According to HSE06+BSE, CsPO3 (space group Immm) has an E_b^exc of the direct-exciton ground state of 2.121 eV and a 589 nm refractive index with excitonic contributions included of 1.548.

At the PBEsol+D3 level, AlB2N3 (space group P3m1) (at 2.5 GPa) shows a volume of 7.3 Å3/atom.